With DFT (PBE), we obtain for NbWTiVO8 (Cm) (remark: doubtful: it includes the strain energy of another functional's geometry) a formation energy of -2.4 eV/atom.
With revPBE, we obtain for Ti2MoIrSi4 (Pm) (biaxially strained by -4.5% in the (001) plane) (remark: doubtful: the average over energy may be far from the value at the Fermi level itself, and can even change the other way) a density of states within about 0.2 eV of the Fermi level of 0.483 states/eV per atom.
With DFT-LDA, we obtain for HfTa8AlC6 (P-6m2) (remark: doubtful: it includes the strain energy of another functional's geometry) a formation energy of -0.6 eV/atom.
With DFT (PBE), we obtain for SnWO5 (I4mm) (at 3 GPa) a volume of 19 Å³/atom.
Calculations on Cu6TaNbSe8 (P-42m) with PET-OMAD-S (machine-learned potential) yield a formation energy of -0.5 eV/atom.
Calculations on a sheet of C (+0.75% uniaxial strain in its plane, at right angles to a shortest lattice vector) with DFT (PBEsol) (remark: doubtful) yield a work function of 4.3 eV.
Calculations on AuNiSn2 (R3) with PET-OMat-S (machine-learned potential) yield an elastic constant C44 of 31.64 GPa, a Poisson's ratio (Hill average) of 0.380, a longitudinal speed of sound in a polycrystal of 3.514 km/s, a transverse speed of sound in a polycrystal of 1.545 km/s and an elastic Debye temperature of 190.1 K.
Calculations on ScGaP2O8 (P-4) (biaxially strained by +2% in the (001) plane) with r2SCAN meta-GGA yield a volume of 17 Å³/atom.
With DFT (PBEsol), we obtain for scandium aluminate (ScAlO3) (R32) (ordered R3 structure with 43% unlike-atom pairs) a density of 3.965 g/cm³ and a mean distance to the nearest neighbour of 1.956 Å. In the lab, ScAlO3 (perovskite, Pnma) shows a density of 4.28 g/cm³.
With vdW-DF-cx, we obtain for KLaHf2O6 (I-42m) a theoretical band gap of 4.0 eV.
Calculations on rock-salt SrTe (Fm-3m) (+2% uniaxial strain along [111], other dimensions held) with r2SCAN meta-GGA yield an energy relative to the unstrained cell of 1.851 meV/atom and a uniaxial stress, positive in tension of 1.122 GPa.
With DFT (PBEsol), we obtain for GeSiN2O (Cm) (uniaxial strain ∥ [100]: +0.5%) a longest distance from N to its first shell of neighbours of 1.848 Å.
Calculations on LiLaAg2 (P4/mmm) with PW91 yield a volume of 24 Å³/atom.
With Stillinger-Weber (force field), we obtain for Cd3HgS2Se2 (Pm) a bulk modulus of 58 GPa.
Calculations on CdHg2S3 (Imm2) with RPBE yield a theoretical smallest direct gap of 0.236 eV.
With mBJ, we obtain for GeZr2O6 (C2) (uniaxial strain ∥ [001]: +1.5%) a theoretical band gap of 6.0 eV.
With DFT (PBE), we obtain for La2Au4AgPb (R-3m) a density of states within about 0.2 eV of the Fermi level of 0.398 states/eV per atom.
Calculations on TlFeVF6 (Imma) with PBE+U yield a formation energy of -2.8 eV/atom.
Calculations on TaNb2N3 (P-3m1) with DFT (PBE) yield a density of states within about 0.2 eV of the Fermi level of 0.456 states/eV per atom.
With DFT-LDA, we obtain for SrGaSO2 (P4/mmm) (with the lattice vectors of SrFeSO2) a density of states within about 0.2 eV of the Fermi level of 0.895 states/eV per atom.
Calculations on ordered Hf0.5Ti0.5Ge (Pmma) with AM05 yield a density of states within about 0.4 eV of the Fermi level of 0.549 states/eV per atom.
Calculations on Pb2HfRuO6 (Fm-3m) (+2.25% uniaxial strain along [110]) with DFT (PBEsol) yield a volume of 13 Å³/atom.
Calculations on ScPb2TaO6 (Amm2) (+1% uniaxial strain along [001], other dimensions held) with PBEsol0 yield a theoretical smallest direct gap of 4.572 eV.
With DFT-LDA, we obtain for ordered Al2S1.5Se1.5 (P2/m) (uniaxial strain ∥ [100]: -1.5%) a theoretical band gap of 0.4 eV.
Calculations on LuCu6Al6 (Immm) with DFT (PBE) yield a formation energy of -0.3 eV/atom.
With DFT (PBE), we obtain for AgRu (P-6m2) a density of states within about 0.2 eV of the Fermi level of 1.379 states/eV per atom, a mean Fermi velocity of 3.373 10⁵ m/s, a spin polarisation near the Fermi level of 2.37 % and a largest spin moment on one atom of 0.461 μB.
Calculations on VSnS3Se (P3m1) (uniaxial strain ∥ [1-100]: -3.6%, transverse dimensions constant) with PBE+D3(BJ) (remark: doubtful) yield a density of states within about 0.2 eV of the Fermi level of 0.319 states/eV per atom and a spin polarisation near the Fermi level of 71.74 %.
With PET-OMat-S (machine-learned potential), we obtain for RuNi3Si8 (Cmmm) a shear modulus (Hill average) of 39.06 GPa and a Young's modulus (Hill average) of 108.3 GPa.
Calculations on HfMoN2 (Pnnm) with DFT (PBEsol) yield a longest distance from N to its first shell of neighbours of 2.228 Å.
With AM05, we obtain for cesium dihydrogen phosphate (CsH2PO4) (P21/m) (uniaxial strain ∥ [001]: -3%) a theoretical smallest direct gap of 5.605 eV.
With r2SCAN meta-GGA, we obtain for Cs2InPBr6 (P4/mmm) (remark: doubtful) a density of states within about 0.2 eV of the Fermi level of 0.151 states/eV per atom.
With HSE06@PBE, we obtain for rock-salt RbBr (Fm-3m) (-3% uniaxial strain along [001], other dimensions held) a theoretical smallest direct gap of 5.495 eV. In experiments on unstrained RbBr (rocksalt, Fm-3m), the band gap is 7.4 eV.